Task: estimate the LAK ΔSCF on r2SCAN geometries result for an O atom (neighbours Ga at 1.82 Å (which has 4 O), Ga at 1.89 Å (4 O), Ga at 2.12 Å (5 O); 2.59 Å from the defect) at an O vacancy (charge 0; the missing O was bonded to 3 Ga; nearest metals Ga at 1.4 Å, Ga at 1.7 Å, Ga at 2.1 Å, Ga at 3.1 Å and Ga at 3.6 Å) in non-crystalline In-Ga oxide of metal composition In:Ga = 1:5 (remark: not checked against measurements; a learned potential made the glass).
Answer: O 1s chemical shift in binding energy, referenced to the average of all O sites in the defect-free film -0.42 eV

Task: estimate the r2SCAN ΔSCF on r2SCAN+rVV10 geometries result for an O atom (bonded to C and Ti) of intact adsorbed Ti(OMe)4 on Al2O3(0001) (α phase, clean surface) (coverage 0.73 per nm²) (remark: not checked against measurements).
Answer: core-level O 1s binding-energy shift (relative to O bonded to C and Ti in gaseous Ti(OMe)4) -0.49 eV, initial-state part of the O 1s shift (relative to O bonded to C and Ti in gaseous Ti(OMe)4) 0.68 eV and final-state (screening) part of the O 1s shift (relative to O bonded to C and Ti in gaseous Ti(OMe)4) -1.17 eV

Q: What does r2SCAN ΔSCF on r2SCAN+rVV10 geometries give for an O atom (bonded to C and Si; one of 2 alike) of intact adsorbed SiPh(OMe)3 on Cu(111) (clean surface) (coverage 0.67 per nm²) (remark: not checked against measurements; the hole is probably overscreened in this small cell; a charge-transfer final state, so the main line may lie higher)?
A: The core-level O 1s binding-energy shift (relative to O bonded to C and Si in gaseous SiPh(OMe)3, after adding the adsorbate-free surface's work function) is 0.27 eV and the final-state (screening) part of the O 1s shift (relative to O bonded to C and Si in gaseous SiPh(OMe)3, after adding the adsorbate-free surface's work function) is -1.50 eV.

Task: estimate the PBEsol ΔSCF on HSE06 geometries result for an O atom (bonded to 2 Ge at 1.72 to 1.79 Å with an angle of 136°; 4.2 Å from the defect's centre; 1.5 Å into the amorphous GeO2 from the interface) at interstitial H (charge -1; 3.9 Å into the amorphous GeO2 from the interface) in a stack of GeO2 on Ge(001) (remark: atoms' shifts narrowly missed their lab check; one small model of the interface; a bond of the stack has broken).
Answer: core-level shift (CLS) of O 1s from its mean binding energy inside the pristine (defect-free) amorphous GeO2 -0.95 eV, initial-state contribution to the O 1s core-level shift relative to the mean line position inside defect-free amorphous GeO2 -0.40 eV and final-state contribution to the O 1s core-level shift relative to the mean line inside defect-free amorphous GeO2 -0.55 eV

Task: estimate the HSE06 ΔSCF on r2SCAN+rVV10 geometries result for an O atom (in a molecule with no bond to the surface; bonded to C; one of 6 alike) of intact adsorbed Mo(CO)6 on amorphous HfO2 with 6.7 OH per nm² (coverage 0.84 per nm²) (remark: not checked against measurements; one small patch, and a learned potential made the glass).
Answer: shift in O 1s binding energy from O bonded to C in gaseous hexacarbonylmolybdenum -1.00 eV

Q: What does PBEsol ΔSCF on HSE06 geometries give for an O atom (bonded to 1 B at 1.35 Å and 1 Si at 1.60 Å with an angle of 151°; bonded to the added B; 4.2 Å into the amorphous SiO2 from the interface) at a Si dangling bond (backed by three O) with B in place of the Si (charge 0; 4.1 Å into the amorphous SiO2 from the interface) in a stack of SiO2 on Si0.75Ge0.25(110) strained to Si (remark: atoms' shifts narrowly missed their lab check; one small model of the interface)?
A: The ΔBE (O 1s, same atom, with defect minus without) is 0.24 eV, the initial-state part of the defect-induced O 1s BE shift (same atom, with vs. without the defect) is 0.15 eV and the core-hole screening contribution to the O 1s shift with respect to the same atom in the absence of the defect is 0.09 eV.

Task: estimate the HSE06 ΔSCF on HSE06+D3(BJ) geometries result for an O atom (bonded to 2 Si at 1.62 to 1.65 Å with an angle of 119°; 2.7 Å from the defect's centre; 6.0 Å into the amorphous SiO2 from the other interface) at an O vacancy (charge 0; 7.6 Å into the amorphous SiO2 from the interface) in a stack of a-SiO2 on monolayer MoS2 (remark: atoms' shifts narrowly missed their lab check; one small model of the interface).
Answer: ΔBE (O 1s, same atom, with defect minus without) -0.37 eV

Task: estimate the r2SCAN ΔSCF result for an O atom (neighbours Zn at 2.02 Å (which has 4 O), In at 2.17 Å (5 O), In at 2.20 Å (5 O), In at 2.43 Å (6 O)) in non-crystalline In-Zn oxide of metal composition In:Zn = 2:1 (defect-free, quenched sample 4) (remark: not checked against measurements; a learned potential made the glass).
Answer: O 1s chemical shift in binding energy, referenced to the average of all O sites in the defect-free film -0.35 eV

Task: estimate the PBEsol ΔSCF on HSE06+D3(BJ) geometries result for an O atom (bonded to 3 Hf at 2.07 to 2.23 Å; 0.0 Å from the defect's centre; 1.6 Å into the amorphous HfO2 from the interface) at an O dangling bond (backed by three Hf) (charge -1; 1.6 Å into the amorphous HfO2 from the interface) in a stack of amorphous HfO2 on monolayer WS2 (remark: atoms' shifts narrowly missed their lab check; one small model of the interface).
Answer: ΔBE (O 1s, same atom, with defect minus without) -2.24 eV, initial-state part of the defect-induced O 1s BE shift (same atom, with vs. without the defect) -1.49 eV and core-hole screening contribution to the O 1s shift with respect to the same atom in the absence of the defect -0.75 eV

Q: What does PBEsol ΔSCF on HSE06 geometries give for an O atom (bonded to 1 H at 1.00 Å and 2 Al at 1.78 to 1.86 Å; bonded to the added H; 1.9 Å into the amorphous Al2O3 from the interface) at an O vacancy with added 2 H (charge +4; 0.4 Å into the amorphous Al2O3 from the interface) in a stack of amorphous InGa3Zn2O8 capped with amorphous Al2O3 (remark: atoms' shifts narrowly missed their lab check; one small model of the interface; includes a wider rearrangement of the stack; an unsure alignment; the passivant doesn't stay bonded at the defect)?
A: The ΔBE (O 1s, same atom, with defect minus without) is 2.11 eV, the initial-state part of the defect-induced O 1s BE shift (same atom, with vs. without the defect) is 1.64 eV and the core-hole screening contribution to the O 1s shift with respect to the same atom in the absence of the defect is 0.47 eV.

Task: estimate the r2SCAN ΔSCF result for an added O atom (bonded to 5 Ti at 2.10 to 2.22 Å; 2.3 Å into the electrode from the electrode's outer plane) at interstitial O (2.3 Å into the electrode from the electrode's outer plane) in a stack of amorphous ZrO2 between TiN(001) electrodes with 5.2 more O per nm² (remark: atoms' shifts narrowly missed their lab check; one small model of the interface; includes a wider rearrangement of the stack; atoms move off their sites; the shift's zero is unsure by a few tenths of an eV; includes this model's interface dipole).
Answer: O 1s core-level shift relative to the mean binding energy 3 to 5.5 Å from the metal in defect-free amorphous ZrO2 0.94 eV

Q: What does r2SCAN ΔSCF on HSE06 geometries give for an O atom (bonded to 2 Al at 1.77 to 1.87 Å and 1 In at 2.16 Å; 2.4 Å from the defect's centre; 0.6 Å into the amorphous Al2O3 from the interface) at an O vacancy (charge 0; 0.4 Å into the amorphous Al2O3 from the interface) in a stack of amorphous In3GaZn2O8 capped with amorphous Al2O3 (remark: atoms' shifts narrowly missed their lab check; one small model of the interface)?
A: The ΔBE (O 1s, same atom, with defect minus without) is -0.05 eV.

Task: estimate the PBEsol ΔSCF on r2SCAN geometries result for a strontium–yttrium defect pair (Sr_La–Y_La) in hexagonal La2O3 [P-3m1, trigonal] (charge -1, atom: O with 1 Y at 2.22 Å, 2 La at 2.33 to 2.42 Å and 1 Sr at 2.45 Å, 2.2 Å from the defect) (remark: such values missed their lab check).
Answer: ΔEB(O 1s) relative to the same site in the perfect lattice -0.26 eV and O 1s core-level shift with respect to the site-averaged pristine bulk value -0.13 eV

Q: What does r2SCAN ΔSCF on HSE06 geometries give for an O atom (bonded to 3 Hf at 2.05 to 2.28 Å; 4.0 Å from the defect's centre; 2.8 Å into the amorphous HfO2 from the interface) at an O vacancy with added 2 H (charge 0; at the interface) in a stack of HfO2 on Si(001) (remark: atoms' shifts narrowly missed their lab check; one small model of the interface)?
A: The core-level shift (CLS) of O 1s from its mean binding energy inside the pristine (defect-free) amorphous HfO2 is -0.61 eV.

Task: estimate the r2SCAN ΔSCF result for an O atom (neighbours In at 2.06 Å (which has 6 O), In at 2.09 Å (5 O), In at 2.11 Å (6 O); 2.67 Å from the defect) at an O vacancy with one H 3.7 Å away (charge -1; as H on metal; the missing O was bonded to 3 In; the metals nearest to the vacant site are In at 1.9 Å, In at 2.0 Å, In at 2.4 Å, In at 2.7 Å and Zn at 4.0 Å) in non-crystalline In-Zn oxide of metal composition In:Zn = 5:1 (remark: not checked against measurements; a learned potential made the glass; the structure isn't a minimum in HSE06; it may ionize in a larger cell; metals trap two of the electrons, and in HSE06 such forms are almost never as stable as charge +1; without the cell's charged background, about 0.2 eV higher per unit of positive charge).
Answer: O 1s chemical shift in binding energy, referenced to the average of all O sites in the defect-free film -0.93 eV

Q: What does LAK ΔSCF on r2SCAN geometries give for an O atom (neighbours Ga at 1.75 Å (which has 4 O), Zn at 1.90 Å (4 O), In at 2.16 Å (4 O); 3.3 Å from the defect) at an O vacancy with one H 2.5 Å away (charge -1; as H on metal; the missing O was bonded to 2 In and 2 Zn; the metals nearest to the vacant site are In at 1.7 Å, Zn at 1.8 Å, In at 2.1 Å, Zn at 2.3 Å and Ga at 3.4 Å) in amorphous InGaZnO4 of low density (5.24 g/cm³) (remark: not checked against measurements; a learned potential made the glass; it may ionize in a larger cell; metals trap two of the electrons, and in HSE06 such forms are almost never as stable as charge +1; without the cell's charged background, about 0.2 eV higher per unit of positive charge)?
A: The O 1s chemical shift in binding energy, referenced to the average of all O sites in the defect-free film is -0.48 eV.